DFT results

compound & space group & system & method & remark & result \\
\hline
ordered GeSe$_{0.5}$Te$_{0.5}$ & No. 26 & - & OFR2 & - & directionally averaged hole effective mass (harmonic mean) 0.480 m0 \\
CaCoH$_6$Li & No. 216 & (110) slab, slab thickness = 4.7 Å & HSEsol & - & calculated min. direct gap 4.727 eV \\
InNY$_2$ & No. 63 & (001) slab, slab thickness = 9.6 Å & r2SCAN meta-GGA & - & avg. NN distance r$_{NN}$ 2.521 angstrom; extent of the slab's atomic coordinates along the surface normal 7.657 angstrom; minimum interatomic distance 2.301 angstrom \\
Al$_2$Ga$_3$N$_2$P$_3$ & No. 119 & - & vdW-DF3-opt2 & doubtful: the gap is so narrow that the bands may be crossed or inverted & calculated min. direct gap 0.036 eV \\
LaCo5P3 & Cmcm & Cl substituting for P (6-fold site), 1 in 12 & DFT (PBEsol) & - & density of states within about 0.4 eV of the Fermi energy 0.730 states/eV per atom \\
BeGeN2 & - & (110) film, about 7 Å thick (on the ordered crystal's own axes), with Ca for the outermost Be & DFT (PBEsol) & - & VBM depth below vacuum 2.77 eV \\
zirconium(IV) iodide & No. 15 & neutral I monovacancy (V$_{I}$) (site 3 of 4), supercell size: 40 atoms & HISS & - & calculated largest spacing between adjacent energy levels near the Fermi level 1.468 eV; calculated highest occupied to lowest unoccupied eigenvalue gap 1.242 eV; net spin magnetic moment per cell 1 Bohr magnetons; largest local magnetic moment (spin contribution) 0.381 Bohr magnetons \\
BiSb$_2$Te$_4$ & No. 166 & neutral Te monovacancy (V$_{Te}$) (6-fold site), supercell size: 28 atoms & r2SCAN meta-GGA & - & density of states within about 0.4 eV of the Fermi energy 0.174 states/eV per atom \\
AsGaIn$_5$NP$_4$ & No. 146 & - & PET-OMAD-S (machine-learned potential) & - & Voigt–Reuss–Hill shear modulus 32.43 GPa; E$_{Hill}$ 84.43 GPa; C11 119.0 GPa; C12 54.05 GPa; C13 40.18 GPa; C33 131.6 GPa \\
AsBa$_2$CdP & No. 46 & - & HSE06 hybrid DFT & - & crystal density 5.165 g cm⁻³; avg. NN distance r$_{NN}$ 2.939 angstrom; cell parameter a 6.637 angstrom; length of lattice vector b 7.181 angstrom; c lattice constant 13.30 angstrom; average nearest-neighbor distance around As (CN = 2) 2.773 angstrom \\
CaHg2 & P6/mmm & neutral Hg-on-Ca antisite, 36-atom cell & HSE06 hybrid DFT & - & density of states within about 0.4 eV of the Fermi energy 0.399 states/eV per atom \\
lead(IV) oxide & No. 62 & substitutional Al on the Pb site (Al$_{Pb}$), substitution level 1/8 & DFT (PBEsol) & - & substitution energy -2.71 eV \\
Ag$_8$Cr & No. 139 & (001) slab, slab thickness = 6.1 Å & DFT (PBEsol) & - & total magnetic moment per atom 0.49 μB/atom \\
MnSn$_2$Te$_4$ & No. 12 & - & MACE-MPA-0 (machine-learned potential) & - & Voigt–Reuss–Hill shear modulus 9.92 GPa; E$_{Hill}$ 26.81 GPa; Poisson's ratio (Voigt–Reuss–Hill average) 0.352; aggregate compressional wave velocity V$_P$ 2.654 km s⁻¹; polycrystalline transverse sound velocity 1.269 km s⁻¹; Debye temperature from elastic constants 135.4 K \\
GaSeZr & No. 129 & - & DFT-LDA & - & density of states within about 0.4 eV of the Fermi energy 0.511 states/eV per atom \\
Cd5S3Se2 & C2 & neutral Cd vacancy (site 3 of 3), 30-atom cell & RS-DDH & doubtful: the moment doesn't fit the electron count, so bands are partly filled on this k-mesh & calculated largest spacing between adjacent energy levels near the Fermi level 1.425 eV; calculated highest occupied to lowest unoccupied eigenvalue gap 0.000 eV; net spin magnetic moment per cell 1.25 Bohr magnetons; largest local magnetic moment (spin contribution) 0.453 Bohr magnetons \\